Computed values

Within PBEsol, monoclinic SnHfSiO6 (P2, no. 3) (pressurized to 4.5 GPa) is found to have a longest Sn bond length in the first coordination shell of 1.915 Å and a volume strain εV of -6.629 %.

Within PBEsol, orthorhombic ordered SnS1.5Se0.5 (Ima2, no. 46) (ε_biax = +2% in the (001) plane) is found to have a longest Sn bond length in the first coordination shell of 2.714 Å and a strain along the (001) plane normal of -0.880 %.

Within PBE, monoclinic CdSnSi2O7 (C2, no. 5) (ε_biax = +0.75% in the (001) plane) is found to have a longest Sn bond length in the first coordination shell of 2.111 Å and a strain along the (001) plane normal of -0.784 %.

Within PBE, monoclinic SnGe4SiN8 (C2/m, no. 12) (ε_biax = +1.2% in the (010) plane) is found to have a longest Sn bond length in the first coordination shell of 2.131 Å and a strain along the (010) plane normal of -0.490 %.

Within PBE, Mn2Ir2SnSi (Pmn21) is found to have a longest Sn bond length in the first coordination shell of 2.900 Å.

Within PBEsol, orthorhombic Sn2GePb5 (Pmm2, no. 25) is found to have a longest Sn bond length in the first coordination shell of 2.921 Å.

Within PBEsol, Sr2TiSnO6 (Pmm2) (at 2.5 GPa) is found to have a longest Sn bond length in the first coordination shell of 2.042 Å and a volume strain εV of -1.551 %.

SiSn (Fmmm) (-1.2% biaxial strain in the (010) plane) was studied in PBEsol, where its longest Sn bond length in the first coordination shell equals 2.744 Å and its strain along the (010) plane normal equals 1.013 %.